Simulation summary

Q: What does MACE-MPA-0 (machine-learned potential) give for Ga5NAs2Sb2 in R3m?
A: The lowest zone-center optical phonon frequency (negative if imaginary) is 28.86 cm-1.

Task: estimate the HSE12s result for ZrCuSi in P63/mmc.
Answer: lowest zone-center optical phonon frequency (negative if imaginary) 107.2 cm-1

Q: What does EAM (force field) give for MoW6Al in R-3m?
A: The lowest zone-center optical phonon frequency (negative if imaginary) is 106.8 cm-1.

Task: estimate the PBEsol result for TaPt3 in I4/mmm.
Answer: lowest zone-center optical phonon frequency (negative if imaginary) 76.39 cm-1

Q: What does r2SCAN give for AuBSe2 in I-42d?
A: The lowest zone-center optical phonon frequency (negative if imaginary) is -28.35 cm-1.

Task: estimate the EAM (force field) result for Fe5CoPt4 in Cmmm.
Answer: lowest zone-center optical phonon frequency (negative if imaginary) 75.92 cm-1

Task: estimate the PBEsol result for Co6Sn5Al in Cmmm.
Answer: lowest zone-center optical phonon frequency (negative if imaginary) 91.30 cm-1

Task: estimate the PBEsol result for RhPt5Ag4 in P4/mmm.
Answer: lowest zone-center optical phonon frequency (negative if imaginary) 30.15 cm-1

Task: estimate the SevenNet-0 (machine-learned potential) result for Mo3Pt5 in Pbam.
Answer: lowest zone-center optical phonon frequency (negative if imaginary) 13.86 cm-1

Q: What does MACE-MPA-0 (machine-learned potential) give for CaYCo2Ga in Imm2?
A: The lowest zone-center optical phonon frequency (negative if imaginary) is 107.3 cm-1.

Q: What does PET-OMAD-S (machine-learned potential) give for SrAu2S2 in P-3m1?
A: The lowest zone-center optical phonon frequency (negative if imaginary) is 34.87 cm-1.

Task: estimate the PET-MAD-S 1.6 (machine-learned potential) result for Ti6Ge2Pt in P-62m.
Answer: lowest zone-center optical phonon frequency (negative if imaginary) 105.5 cm-1

Task: estimate the MACE-MPA-0 (machine-learned potential) result for BaNbSb2O8 in P-3m1.
Answer: lowest zone-center optical phonon frequency (negative if imaginary) -102.9 cm-1

Q: What does BLYP+D3(BJ) give for Cs2NaP in P63/mmc?
A: The lowest zone-center optical phonon frequency (negative if imaginary) is 46.04 cm-1.

Q: What does MACE-MPA-0 (machine-learned potential) give for AgRbLi2Te2 in P4mm?
A: The lowest zone-center optical phonon frequency (negative if imaginary) is 40.54 cm-1.

Q: What does SevenNet-l3i5 (machine-learned potential) give for MgNiSn2O6 in R3?
A: The lowest zone-center optical phonon frequency (negative if imaginary) is 131.4 cm-1.